compound	system	method	remark	cell volume times rms matrix element of the dopant potential between valence states separated by 0.61 Å⁻¹ and lying 0.17 eV from the band edge [eV Å³]
P6₃mc phase of GaN with 2.08% of its gallium atoms replaced by magnesium (9.2×10²⁰ cm⁻³)	neutral dopants in a periodic supercell, undoped r2SCAN lattice parameters, without SOC	DFT (r2SCAN)	not checked against measurements	30